We ran GGA-PBEsol on Sc2CdO (R3m) and found that its bulk resistivity × MFP, basal plane is 13.61 10⁻¹⁶ Ω m² and its product of resistivity and electron mean free path along the c direction is 34.42 10⁻¹⁶ Ω m².

We ran GGA-PBEsol on CsRbCaCl4 (I4mm) (-2.4% biaxial strain in the (001) plane) and found that its V/N is 32 Å3/atom.

We ran PBEsol+U on strontium hexafluoroplumbate (R-3m) and found that its static dielectric constant is 26.

We ran r²SCAN on Sc3SiC (Pm-3m) and found that its ΔHf is -0.8 eV atom⁻¹.